First-principles data

compound  system  method  remark  adsorption energy prior to reaction (negative values indicate binding) [eV]  reaction energy after byproduct desorption, relative to the separated reactants [eV]  reaction energy from isolated reactants to adsorbed products (before desorption) [eV]  ΔE for desorption of the volatile product [eV]
α-cristobalite SiO<sub>2</sub>(101) surface with 4.9 single silanol groups/nm²  reaction O-SnI3* + H2O → O-SnI2(OH)* + HI (co-reactant's ligand exchange; following O-H* + SnI4 → O-SnI3* + HI; the grafted Sn is bonded to one O of the surface), simulation cell of area 1.63 nm²  HSE06-D3(BJ)//r2SCAN+rVV10 with a ωB97M-V cluster correction  not checked against measurements  -0.80  0.72  0.28  0.44